First-principles data

amorphous SiO2 with 4.1 OH per nm², band of the Hf-N stretch of N bonded to two C and Hf (mixed with the rock of CH3 bonded to N; symmetric N-C stretch of CH3 bonded to N; one mode per cell) at the reacting site before the step O-H* + (O)2Hf(C5H5)(NMe2)* → (O)3Hf(C5H5)* + HNMe2 (earlier: HfCp(NMe2)3 binds at O-H and loses NMe2 as HNMe2, then the grafted group loses NMe2 as HNMe2 to another O-H), 1.5 nm² cell
functional: rev-vdW-DF2
remark: not checked against measurements; one small patch, and a learned potential made the glass
integrated IR absorption intensity per cell, polarised along the surface normal: 1.3 km/mol